Calculated properties

Formula	Space group	Functional	Enthalpy of formation [eV atom⁻¹]
BaAl2ZrO6	C2/c	r2SCAN	-3.42
Ge3NiSc	Cmmm, #65	r2SCAN	-0.47